Calculated properties

When Al3Ag in P4/mmm (on the lattice of Ru3Ag) is calculated with DFT-r2SCAN, the electronic DOS in a window of about ±0.2 eV centered on the Fermi energy is 0.270 states/eV per atom, the mean carrier speed at the Fermi energy is 11.44 10⁵ m/s, the G_Hill is 67.51 GPa, the Hill Young's modulus E_H is 178.0 GPa, the elastic stiffness coefficient c11 is 317.7 GPa and the elastic stiffness coefficient c12 is 87.50 GPa.